{"formula": "GaScO3", "sg": "Cm", "xc": "PBEsol", "ρ_calc [g/cm^3]": 4.614, "mean NN distance [angstrom]": 1.922, "a [angstrom]": 12.66, "b [angstrom]": 3.168, "c-axis lattice parameter [angstrom]": 6.037, "β angle of the conventional unit cell [°]": 104.8}